Simulation summary

Within derived from AMSET without the carriers' screening of phonons (r2SCAN's bands fitted to HSE06's, with spin-orbit coupling), and from the phonons' Boltzmann equation (r2SCAN+rVV10), NiAs-type MgPo (space group P63/mmc) is found to have a peak n-type ZT at 900 K with the lattice thermal conductivity scaled from 300 K of 0.81.
Within derived from AMSET without the carriers' screening of phonons (r2SCAN's bands fitted to HSE06's, with spin-orbit coupling), and from the phonons' Boltzmann equation (r2SCAN+rVV10), Mo2Te3Se (space group P63/mmc) (temperature: 300) is found to have a peak n-type ZT at 900 K with the lattice thermal conductivity scaled from 300 K of 0.76.
MgSb2 (space group I4122) (temperature: 300) was studied in derived from AMSET without the carriers' screening of phonons (r2SCAN's bands fitted to HSE06's, with spin-orbit coupling), and from the phonons' Boltzmann equation (r2SCAN+rVV10), where its peak n-type ZT at 900 K with the lattice thermal conductivity scaled from 300 K equals 2.10.
Mg3BiSb5 (space group I212121) was studied in derived from AMSET without the carriers' screening of phonons (r2SCAN's bands fitted to HSE06's, with spin-orbit coupling), and from the phonons' Boltzmann equation (r2SCAN+rVV10), where its peak n-type ZT at 900 K with the lattice thermal conductivity scaled from 300 K equals 3.00.
Within derived from AMSET without the carriers' screening of phonons (r2SCAN's bands fitted to HSE06's, with spin-orbit coupling), and from the phonons' Boltzmann equation (r2SCAN+rVV10), Mg2Sn2AsP3 (space group C2) is found to have a peak n-type ZT at 900 K with the lattice thermal conductivity scaled from 300 K of 0.35.
Au3NbTe4 (space group P-43m) (temperature: 300) was studied in derived from AMSET without the carriers' screening of phonons (r2SCAN's bands fitted to HSE06's, with spin-orbit coupling), and from the phonons' Boltzmann equation (r2SCAN+rVV10), where its peak n-type ZT at 900 K with the lattice thermal conductivity scaled from 300 K equals 2.20.
Within derived from AMSET without the carriers' screening of phonons (r2SCAN's bands fitted to HSE06's, with spin-orbit coupling), and from the phonons' Boltzmann equation (r2SCAN+rVV10), pyrite-type CdS2 (space group Pa-3) (temperature: 300) is found to have a peak n-type ZT at 900 K with the lattice thermal conductivity scaled from 300 K of 0.92.
HgZnSe2 (space group Pna21) (temperature: 300) was studied in derived from AMSET without the carriers' screening of phonons (r2SCAN's bands fitted to HSE06's, with spin-orbit coupling), and from the phonons' Boltzmann equation (r2SCAN), where its peak n-type ZT at 900 K with the lattice thermal conductivity scaled from 300 K equals 0.8.
Within derived from AMSET without the carriers' screening of phonons (r2SCAN's bands fitted to HSE06's, with spin-orbit coupling), and from the phonons' Boltzmann equation (r2SCAN), Ca2BiVO6 (space group Cmc21) is found to have a peak n-type ZT at 900 K with the lattice thermal conductivity scaled from 300 K of 0.1.
NaCuSb2 (space group Pna21) (temperature: 300) was studied in derived from AMSET without the carriers' screening of phonons (r2SCAN's bands fitted to HSE06's, with spin-orbit coupling), and from the phonons' Boltzmann equation (r2SCAN), where its peak n-type ZT at 900 K with the lattice thermal conductivity scaled from 300 K equals 3.19.
Ba2ThTe4 (space group Pbam) (temperature: 300) was studied in derived from AMSET without the carriers' screening of phonons (r2SCAN's bands fitted to HSE06's, with spin-orbit coupling), and from the phonons' Boltzmann equation (r2SCAN+rVV10), where its peak n-type ZT at 900 K with the lattice thermal conductivity scaled from 300 K equals 0.34.
Si2Te3 (space group C2/m) (temperature: 300) was studied in derived from AMSET without the carriers' screening of phonons (r2SCAN's bands fitted to HSE06's, with spin-orbit coupling), and from the phonons' Boltzmann equation (r2SCAN+rVV10), where its peak n-type ZT at 900 K with the lattice thermal conductivity scaled from 300 K equals 2.92.